Q: What does DFT-r2SCAN give for Ba2Pd7Al12 (P-6)?
A: The reflection dip wavelength λ_dip is 450 nm and the reflectance at the dip is 47 %.

Q: What does DFT-r2SCAN give for RuMgRa2O6 (#225)?
A: The reflection dip wavelength λ_dip is 490 nm and the reflectance at the dip is 23 %.